First-principles data

| Formula | Symmetry | Functional | Result | measured |
|---|---|---|---|---|
| Ag3CoF6 | C2/m, No. 12 | r2SCAN+U | density 5.43 g/cm³; energy above competing phases 87 meV/atom | - |
| cobalt arsenic sulfide | Pca2_1, No. 29 | r2SCAN meta-GGA | density 6.41 g/cm³; energy above competing phases 6 meV/atom; cohesive energy 3.99 eV/atom | density 6.3 g/cm³ (cobaltite, specific gravity) |
| Ruddlesden–Popper Na2La2Ti3O10 | - | r2SCAN meta-GGA | density 4.94 g/cm³; energy above competing phases 3 meV/atom; cohesive energy 6.38 eV/atom | - |
| Zn3Sn2ON4 | Cc | r2SCAN meta-GGA | density 6.36 g/cm³; energy above competing phases 28 meV/atom; cohesive energy 3.66 eV/atom | - |
| Cs2YScO4 | Cmc2_1, No. 36 | DFT (PBE) | density 3.65 g/cm³; energy above competing phases 13 meV/atom; cohesive energy 5.41 eV/atom | - |
| LiCuCrO4 | I-4 | r2SCAN meta-GGA | density 3.56 g/cm³; cohesive energy 4.61 eV/atom | - |
| boron oxyfluoride | Amm2, No. 38 | r2SCAN+rVV10 | density 2.46 g/cm³; energy above competing phases 49 meV/atom; cohesive energy 6.07 eV/atom | - |
| VCrH4 | P4/mmm, No. 123 | r2SCAN meta-GGA | density 4.60 g/cm³; energy above competing phases -18 meV/atom; cohesive energy 3.08 eV/atom; states at Fermi level 0.23 per eV per atom | - |
| LiNbN2 | I4_1/amd, No. 141 | r2SCAN+rVV10 | density 5.32 g/cm³; energy above competing phases -32 meV/atom; cohesive energy 5.67 eV/atom | - |
| La2Sb | I4/mmm, No. 139 | r2SCAN+rVV10 | density 6.81 g/cm³; energy above competing phases -36 meV/atom; cohesive energy 4.84 eV/atom; states at Fermi level 0.91 per eV per atom | density 6.87 g/cm³ (298 K, X-ray density) |
| BaCaP6 | P1 | r2SCAN meta-GGA | density 3.28 g/cm³; energy above competing phases 55 meV/atom; cohesive energy 3.79 eV/atom | - |
| Li2LuAlO4 | I-42m, No. 121 | r2SCAN meta-GGA | density 5.77 g/cm³; energy above competing phases 93 meV/atom; cohesive energy 5.79 eV/atom | - |
| BaCo3O4 | P2/m, No. 10 | r2SCAN+U | density 6.37 g/cm³; energy above competing phases 111 meV/atom | - |
| CsRbO | Imma, No. 74 | r2SCAN meta-GGA | density 3.90 g/cm³; cohesive energy 2.49 eV/atom | - |
| ordered Hg0.4Cd0.6O | Cmcm, No. 63 | r2SCAN meta-GGA | density 9.35 g/cm³; energy above competing phases 28 meV/atom; cohesive energy 2.74 eV/atom | - |
| LiNbSe2 | P31m, No. 157 | r2SCAN meta-GGA | density 5.63 g/cm³; cohesive energy 4.46 eV/atom | - |
| CaTc2Si2 | I4/mmm, No. 139 | DFT (PBEsol) | density 5.72 g/cm³; states at Fermi level 0.70 per eV per atom | - |
| diplatinum silicide | P-62m, No. 189 | r2SCAN meta-GGA | density 15.90 g/cm³; energy above competing phases 122 meV/atom; cohesive energy 5.99 eV/atom; states at Fermi level 0.18 per eV per atom | density 16.271 g/cm³ (β, Fe2P type, X-ray density) |
| KCoIO6 | P312, No. 149 | r2SCAN+U | density 4.10 g/cm³; energy above competing phases 19 meV/atom | - |
| NaBF4 | I-4 | r2SCAN meta-GGA | density 2.48 g/cm³; cohesive energy 4.93 eV/atom | NaBF4 (ferruccite, Cmcm): density 2.4 g/cm³ |
| BaIr2Se4 | P2_1/m, No. 11 | r2SCAN meta-GGA | density 7.75 g/cm³; energy above competing phases 53 meV/atom; cohesive energy 4.67 eV/atom | - |
| WCoSi | F-43m, No. 216 | r2SCAN+rVV10 | density 10.74 g/cm³; energy above competing phases 366 meV/atom; cohesive energy 6.08 eV/atom; states at Fermi level 1.08 per eV per atom | - |
| AlCrO3 | R3c, No. 161 | r2SCAN+U | density 4.61 g/cm³; energy above competing phases 17 meV/atom | - |
| NaMn2CuAs2 | Pmmn, No. 59 | r2SCAN meta-GGA | density 5.06 g/cm³; energy above competing phases 29 meV/atom; cohesive energy 3.32 eV/atom | - |
| NaCrO(SO4) | C2/c, No. 15 | r2SCAN+U | density 3.49 g/cm³ | - |
| Cu3Au-type HfIr3 | - | DFT (PBE) | density 20.07 g/cm³; energy above competing phases -207 meV/atom; cohesive energy 7.88 eV/atom; states at Fermi level 0.75 per eV per atom | - |
| EuZrF6 | Fm-3m, No. 225 | DFT (PBE) | density 3.34 g/cm³; energy above competing phases -38 meV/atom; cohesive energy 5.68 eV/atom | - |
| Sc3GeB | Pm-3m, No. 221 | DFT (PBE) | density 3.79 g/cm³; energy above competing phases 178 meV/atom; cohesive energy 4.99 eV/atom; states at Fermi level 0.26 per eV per atom | - |
| Ti6Si2B | P-62m, No. 189 | DFT (PBE) | density 4.44 g/cm³; energy above competing phases -16 meV/atom; cohesive energy 5.89 eV/atom; states at Fermi level 0.59 per eV per atom | - |
| Na2Be3H8 | C2, No. 5 | r2SCAN meta-GGA | density 0.96 g/cm³; energy above competing phases 29 meV/atom; cohesive energy 2.67 eV/atom | - |
| NbCo2Si2 | I4/mmm, No. 139 | r2SCAN meta-GGA | density 7.05 g/cm³; cohesive energy 5.53 eV/atom; states at Fermi level 0.43 per eV per atom | - |
| W4FeSi2B | I4/mcm, No. 140 | r2SCAN meta-GGA | density 13.83 g/cm³; cohesive energy 6.70 eV/atom; states at Fermi level 0.51 per eV per atom | - |